DFT results

With LDA, we obtain for rhombohedral YRu4As6P6 (space group R-3) (remark: doubtful: it includes the strain energy of another functional's geometry) a formation energy per atom of -0.57 eV atom⁻¹.

With WC, we obtain for monoclinic CdSn5Te2S4 (space group C2/m) (remark: doubtful: it includes the strain energy of another functional's geometry) a formation energy per atom of -0.41 eV atom⁻¹.

With PBEsol, we obtain for orthorhombic BiAlO3 (space group Pcca) a formation energy per atom of -2.13 eV atom⁻¹.

With HSE06, we obtain for Ru6GaGe (space group P-6m2) a formation energy per atom of 0.08 eV atom⁻¹.

Calculations on monoclinic Sn4SeSTe2 (space group Pm) with optB88-vdW yield a formation energy per atom of -0.43 eV atom⁻¹.

With r2SCAN, we obtain for CrMoCN (space group P-3m1) a formation energy per atom of -0.24 eV atom⁻¹.

With HSE06, we obtain for MnNi2Ga3 (space group P4/mmm) (remark: doubtful: it includes the strain energy of another functional's geometry) a formation energy per atom of -0.32 eV atom⁻¹.

Calculations on trigonal In8P7N (space group P3m1) with r2SCAN yield a formation energy per atom of -0.29 eV atom⁻¹.

With rVV10, we obtain for cubic NaSrAs (space group F-43m) (remark: doubtful: it includes the strain energy of another functional's geometry) a formation energy per atom of -0.87 eV atom⁻¹.

Calculations on cubic Pd3Te4 (space group Fd-3m) with r2SCAN yield a formation energy per atom of -0.34 eV atom⁻¹.

With LDA, we obtain for RbKCl2 (space group Fm-3m) (remark: doubtful: it includes the strain energy of another functional's geometry) a formation energy per atom of -2.06 eV atom⁻¹.

Calculations on tetragonal PbTe2 (space group I4/mcm) with PET-MAD-S 1.6 (machine-learned potential) yield a formation energy per atom of -0.30 eV atom⁻¹.